Calculated properties

- SrSi2-type barium silicide, uniaxial ε_[001] = +1.5%, ε⊥ = 0: evGW0@r2SCAN (remark: doubtful) calculated band gap 0.30 eV [measured: unstrained BaSi2 (orthorhombic BaSi2 type, Pnma): band gap 1.3 eV (300 K, indirect)]